With transition-state theory on rev-vdW-DF2//r2SCAN+rVV10, we obtain for H2 adsorbed on TiN(111) with 1 ML of O in the next N positions and H on 1/3 of the O, holding the O-MoOCl3* left by O-H* + MoOCl4 → O-MoOCl3* + HCl (0.93 nm² cell, gas at 10 Pa) (remark: not checked against measurements; the precursor's own reaction is doubtful) a log10 of the equilibrium fractional coverage of the molecular (non-dissociated) precursor state at 250 °C, ignoring its reactions of -7.6.